Computed values

- outward diffusion of C at the Al/Co-terminated CoAl(110) surface, 1.5 C atoms/nm², from its most stable site up to 2.15 Å deep to that on the surface: rev-vdW-DF2 + harmonic transition-state theory (remark: not checked against measurements) log10 of the rate constant in s⁻¹ (200 °C) 6.5, log10 of the rate constant in s⁻¹ (300 °C) 7.6, log10 of the rate constant in s⁻¹ (400 °C) 8.4
- bcc Mo(100) with one adsorbed Ru atom per cell, 159 Å² surface cell: r2SCAN + Boltzmann transport (remark: this method missed its lab check; the bare face reconstructs in this cell) diffuseness 1 - p of electron scattering (share of drift momentum lost, 0 if specular) 0.749, added resistivity times thickness per surface of a thick film 9.59 μΩ cm nm, diffuse-scattering cross-section per defect 18.3 Å², rise in resistivity times thickness over the clean surface's, scaled to one defect per nm² 2.34 μΩ cm nm
- Si3Ge:As (P-4m2, [As] = 7.5×10²⁰ cm⁻³, 2.08% of Si sites), ordered alloy, periodic array of neutral dopants, site beside 2 Si and 2 Ge, at the undoped r2SCAN lattice, site symmetry mm2, no spin-orbit coupling: r²SCAN (remark: not checked against measurements; another form is close in energy, and other methods may prefer it) dopant scattering potential for electrons (rms matrix element times cell volume, between states 0.57 Å⁻¹ apart and 0.21 eV from the band edge) 17 eV Å³
- gas-phase dissociative ionization e⁻ + SiMe3(OH) → SiMe2(OH)⁺ + CH3 + 2 e⁻: ωB97M-V//ωB97X-D3(BJ) (remark: not checked against measurements) thermochemical threshold energy at 0 K 10.07 eV
- dissociative electron capture by gaseous ReO2F3 to give ReO2F2⁻ and atomic fluorine: B2GP-PLYP-D3(BJ)//ωB97X-D3(BJ) (remark: not checked against measurements) thermochemical threshold energy at 0 K 1.64 eV
- Hf(NH2)Cl3(a) → Hf(NH2)Cl2(a) + Cl(a) on HfN(100)-Hf/N: rev-vdW-DF2 (remark: this method missed its lab check; the program warned about an electronic state) activation barrier from the adsorbed reactant 1.18 eV
- 4H-SiC(0001) covered with H, reaction H* + H* → H2(g) (recombinative desorption) at two neighbouring top atoms (Si-H and Si-H), 0.98 nm² cell: RPBE//r2SCAN+rVV10 (remark: not checked against measurements; a structure isn't fully relaxed; its electronic state is in doubt) reaction energy (to the adsorbed products, before desorption) 2.88 eV, desorption energy of the gaseous product -0.03 eV
- amorphous SiO2 with 4.1 OH/nm², (cyclopentadienyl)tris(dimethylamido)hafnium adsorbed on a full inhibitor layer of butanoic acid (bound by nPrCOOH + OH* → C4H7O2* + H2O; 3.4 per nm²), 1.45 nm² cell, gas at 10 Pa: transition-state theory on r2SCAN+rVV10 (remark: not checked against measurements; one patch of a glass that a learned potential made; the slab has a lower form; with estimated vibrations) log10 of the equilibrium fractional coverage by the intact molecule, ignoring reactions (250 °C) -8.0
- T-phase (P42/nmc) HfO2 (001) film with 6 layers of metal ions and vacuum on both sides, indexed on a 3.6 × 3.6 × 5.2 Å cell, with 1 HCl taken up on each face per 25 Å² cell: LDA on r2SCAN+rVV10 geometries (remark: not checked against measurements; the film left that phase as it relaxed, and what it became depends on the search) excess energy per surface area (mean of both faces, relative to the crystal and free HCl at 0 K) 0.156 J/m², energy relative to the bulk monoclinic (P21/c) phase and free HCl at 0 K 155.9 meV per cation, energy change from the bare film (per HCl taken up, negative if favorable) -2.526 eV
- cubic In2O3, complex of the O self-interstitial and In-site Si, charge +1, on the In site with 6 O at 2.13 to 2.23 Å, atom: In with 6 O at 2.11 to 2.51 Å, 3.2 Å from the defect: PBEsol ΔSCF on r2SCAN geometries (remark: such values missed their lab check, which had only other elements) core-level In 3d binding-energy shift (relative to the same site in the perfect crystal) 0.45 eV, core-level In 3d binding-energy shift (relative to the mean over In's sites in the perfect crystal) 0.46 eV
- H/Si(110), reaction GaCl3(g) + H* → GaCl2* + HCl(g) (exchange with a surface group; the two bonds swap partners) at a surface Si atom, 1.25 nm² cell: RPBE//r2SCAN+rVV10 (remark: not checked against measurements; a higher saddle may lie on the way; other bonds change too) activation barrier (from the adsorbed state) 1.52 eV, transition-state energy (relative to the separated reactants) 1.71 eV, reverse barrier (from the adsorbed products) 0.93 eV, overall barrier (largest rise from any state to a later one, desorption included) 1.71 eV
- reaction RuF* + H* → Ru* + HF* on Al-terminated RuAl(100): harmonic transition-state theory on RPBE//rev-vdW-DF2 (remark: an earlier saddle may be higher) log10 of the forward rate constant in s⁻¹ (200 °C, per site at unit coverages) -2.4, log10 of the forward rate constant in s⁻¹ (300 °C, per site at unit coverages) 0.3, log10 of the forward rate constant in s⁻¹ (400 °C, per site at unit coverages) 2.1, log10 of the backward rate constant in s⁻¹ (300 °C, per site at unit coverages) 10.0
- Sn-alloyed CaTiO3 perovskite with 1 Sn on the Ti sublattice per 8 formula units, stress-free, space group P1, pseudocubic axes a ≤ b ≤ c: GGA-PBEsol (remark: not checked against measurements) lattice constant a 3.814 Å, lattice constant b 3.829 Å, lattice constant c 3.833 Å, volume per formula unit 55.95 Å³, mean bond angle at the anions that join octahedra 152.5 degrees, largest deviation of a cell angle from 90° 1.2 degrees
- the gas-phase reaction Ti(NHtBu)(NMe2)3 → Ti(NMe2)3 + NHtBu: PBE0-D3(BJ) (remark: not checked against measurements) bond dissociation enthalpy at 298 K 343.8 kJ/mol, reaction entropy at 298 K and 1 bar 197 J/(mol K)
- a-SiC:H with 42 at.% H (modeled as Si40C44H60), reaction Si-Si + HCl → Si-Cl + H-Si of one molecule with one Si-Si bond, at one 2.28 Å bond picked for a low transition state, with the attacked Si bonded to 2 C and 2 Si, and the leaving Si to 3 C and 1 Si at angles of 103°, 112° and 117° to the bond, at the transition state: r2SCAN+rVV10 (remark: the glass is a bond-switching model; other bonds change too) imaginary wavenumber with the rest of the glass held still 737 cm-1, distance from the attacked Si to the leaving Si 2.48 Å, distance from the attacked Si to the molecule's Cl 2.97 Å, distance from the molecule's Cl to the transferred H 1.76 Å, distance from the leaving Si to the transferred H 1.86 Å
- HfO4Zr (space group No. 65), Hf-site Ti: HSE (remark: this charge state isn't settled) distance from the Ti atom to its nearest neighbour, O (charge +2) 1.83 Å, displacement of the Ti atom from the lattice site (charge +2) 0.32 Å, distance from the Ti atom to its nearest neighbour, O (charge 0) 1.97 Å, displacement of the Ti atom from the lattice site (charge 0) 0.02 Å, distance from the Ti atom to its nearest neighbour, O (charge -1) 2.05 Å, displacement of the Ti atom from the lattice site (charge -1) 0.00 Å
- CF2 on a-Al2O3 with 7.2 F per nm², coverage 0.90 per nm², reacted: split into CF (on Al and O) and F (on Al), 1 C-F bond opened: RPBE-D3//r2SCAN+rVV10 (remark: not checked against measurements; one small patch, and a learned potential made the glass; the surface is metastable, as it has a lower form; other products may be lower) reactive adsorption energy from the gas (negative if exothermic) -2.97 eV
- gas-phase dissociation SiMeBr2 → SiMeBr + Br: PBE0-D3(BJ)//ωB97X-D3(BJ) (remark: not checked against measurements) bond dissociation energy at 0 K 2.86 eV
- reaction Al(CH3CH(CH2)CH3)(iPr-amd)* → Al(iPr-amd)* + CH3CH(CH2)CH3* on Al-terminated θ-CuAl2(001), iPr-amd: N,N'-diisopropylacetamidinate: rev-vdW-DF2 (remark: this method puts whole depositions too far uphill) reaction energy (each species adsorbed separately) 0.33 eV
- Si-Si bond scission by HF(aq) in Si(GeH3)2(OH)-SiH3 (a molecular model of SiGe), 3 further explicit waters, etchant at 1 mol/L, an alternative to the lowest path found, associative path: ωB97M-V/SMD//B3LYP-D4 (remark: this method missed its lab check) Gibbs energy barrier at 25 °C (largest rise from the reactants or any minimum reached first) 95.2 kJ/mol
- NH3 + O → NH2 + OH reaction with all species adsorbed on Ru(10-11): rev-vdW-DF2 N-H distance in the transition state (breaking bond) 1.50 Å, H-O distance in the transition state (forming bond) 1.08 Å, magnitude of the transition state's imaginary frequency (rigid slab) 244 cm-1, net Bader charge on the adsorbate in the transition state -0.80 e, zero-point correction to the forward barrier -0.11 eV
- gas-phase reaction TiCp2Cl2 + H2 → TiCp2HCl + HCl: r2SCAN-D4//PBE0-D3(BJ) (remark: not checked against measurements) activation enthalpy at 298 K (one step, from separated reactants) 123.6 kJ/mol
- amorphous carbon hydrogenated to 36 at.% H (model composition C96H54), one Cl2 molecule, at one cell's lowest site, centred 1.66 Å from the nearest atom of the undisturbed glass, closest contact Cl to H 1.93 Å: r2SCAN on r2SCAN+rVV10 geometries (remark: not checked against measurements; the glass is a bond-switching model; for the intact gas, which may also react with the glass) solution energy (from the free gas, negative if bound) 4.78 eV
- bare Co(0001) substrate, ordered monolayer of the alkyne C14H26 (R-C≡CH → RCC* + ½ H2, R = dodecyl), 5.44 molecules per nm², 2 per cell: rev-vdW-DF2 (remark: this kind of calculation missed its lab check; such changes were mostly too negative) change in work function on coating -1.46 eV